First-principles data

amorphous Ga2O3, O atom (bonded to 3 Ga; 3.57 Å from the defect) at an O vacancy holding one H (charge -1; as H on metal; the missing O was bonded to 3 Ga; nearest metals Ga at 1.9 Å, Ga at 2.0 Å, Ga at 2.2 Å, Ga at 3.0 Å and Ga at 3.2 Å) by r2SCAN (remark: such values missed their lab check; a learned potential made the glass; metals trap two of the electrons) → quadrupole coupling C_Q of ¹⁷O 4.75 MHz, field-gradient asymmetry η 0.26